First-principles data

## InB3P2As2 (Amm2)
PBEsol results
polycrystalline shear wave velocity: 3.457 km s⁻¹
θD from elastic constants: 455.9 K

## monoclinic Li₃BrICl (Cc, #9)
PBEsol results
polycrystalline shear wave velocity: 1.466 km s⁻¹
θD from elastic constants: 167.9 K

## monoclinic ordered Al₀.₅In₀.₅VO₄ (C2/m, #12)
PET-OMAD-S+D3(BJ) (machine-learned potential) results
polycrystalline shear wave velocity: 3.429 km s⁻¹
θD from elastic constants: 498.0 K

## tetragonal Ni₃RhZr₈ (P422, #89)
SevenNet-l3i5 (machine-learned potential) results
polycrystalline shear wave velocity: 1.294 km s⁻¹
θD from elastic constants: 164.6 K

## tetragonal ordered Rb₀.₅K₁.₅In₂PbSn (I4mm, #107)
MACE-MPA-0 (machine-learned potential) results
polycrystalline shear wave velocity: 1.271 km s⁻¹
θD from elastic constants: 127.1 K

## GeSi7 (Amm2)
PBEsol results
polycrystalline shear wave velocity: 4.697 km s⁻¹
θD from elastic constants: 567.1 K

## orthorhombic ordered SrNi₂Si₀.₅Ge₁.₅ (Amm2, #38)
MACE-MPA-0 (machine-learned potential) results
polycrystalline shear wave velocity: 2.452 km s⁻¹
θD from elastic constants: 310.1 K

## Si3CO8 (P1)
PBEsol results
polycrystalline shear wave velocity: 3.368 km s⁻¹
θD from elastic constants: 464.7 K